compound; symmetry; system; method; result
Fe3GeS4O; No. 187; +2.4% biaxial strain in the (0001) plane, other dimensions held; DFT (PBE); "density of states within about 0.2 eV of the Fermi level 0.924 states/eV per atom; spin polarisation near the Fermi level -62.00 %; largest spin moment on one atom 3.408 μB; energy relative to the unstrained cell 7.175 meV/atom; mean in-plane stress, positive in tension 3.223 GPa"
CdSnPAs; No. 160; -0.8% uniaxial strain along [0001]; PBE+D3; "density of states within about 0.2 eV of the Fermi level 0.234 states/eV per atom; mean Fermi velocity 3.564 10⁵ m/s; energy relative to the unstrained cell 0.385 meV/atom; uniaxial stress, positive in tension -0.591 GPa"